Calculated properties

- Ag2CrO2 (P-3m1), (10-10) surface, 10.1 Å film: HSE06 (remark: doubtful: it includes the strain energy of another functional's geometry) E_surf 0.97 J m-2
- ordered ZnS0.25Se0.75 (P3m1, no. 156), (11-20) surface plane, 7.9 Å thin film: PBEsol E_surf 0.37 J m-2
- WMo2Ru3 (P-6m2), (11-20) surface, 6.9 Å film: LDA (remark: doubtful: it includes the strain energy of another functional's geometry) E_surf 3.39 J m-2
- LaPt2Ge (Pnma, no. 62), (001) surface plane, 8.8 Å thin film: PET-OMat-S (machine-learned potential) E_surf 1.02 J m-2